Calculated properties

According to SevenNet-l3i5 (machine-learned potential), Ge1 Ni2 Si1 (110) (space group Pmm2) (thickness t = 9.1 Å) has an E_surf of 0.6 J m⁻².

At the PBE level, Na2GeS3 (space group Cmc21) shows a volume of 26 Å^3/atom.

At the PET-OMAD-S (machine-learned potential) level, the (11-20) surface of ScInN2 (space group P3m1) (7.1 Å film) shows an E_surf of 1.5 J m⁻².

According to r2SCAN, Al1 Mo3 (space group Immm) has a volume of 15 Å^3/atom.

According to PET-OMat-S (machine-learned potential), B2 HfCo (110) (space group Pm-3m) (thickness t = 4.4 Å) has an E_surf of 1.5 J m⁻².

At the PBE level, a copper-on-ruthenium substitution in marcasite-type RuSb2 (1 in every 8 substituted) shows a cell parameter a of 5.987 Å, a b of 6.733 Å, a length of lattice vector c of 3.285 Å, an average distance from the dopant site to its 6 nearest neighbors of 2.701 Å and a change in cell volume per atom of 0.978 %.

According to r2SCAN, neutral antisite tantalum on the silver sublattice in Ag1 Ta2 (space group Cmmm) (36-site supercell, μ_Ag at the Ag-rich limit) has a formation energy of -1.2 eV.

According to SCAN, an isolated sheet of Ge1 S1 Se3 Sn1 (space group Pm) (thickness of 2 layers) (remark: doubtful) has a conduction band minimum below the vacuum level of 5.6 eV.